{"compound": "Hf(HCl)CpNCl2 adsorbed on Hf/N-terminated HfN(100)", "method": "rev-vdW-DF2", "remark": "an adsorbate's ring lies on the surface, and has nearly left its metal; some starts fell apart, so it may be short-lived", "shortest interfacial Hf–N bond, adsorbate Hf to surface N [angstrom]": 2.21, "shortest Hf-Hf bond length at the adsorbate/surface interface [angstrom]": 3.01, "shortest interfacial C–Hf bond, adsorbate C to surface Hf [angstrom]": 2.38, "shortest interfacial Cl–Hf bond, adsorbate Cl to surface Hf [angstrom]": 2.58, "shortest interfacial N–Hf bond, adsorbate N to surface Hf [angstrom]": 1.98, "maximum C–C bond distance in the adsorbate [angstrom]": 1.49}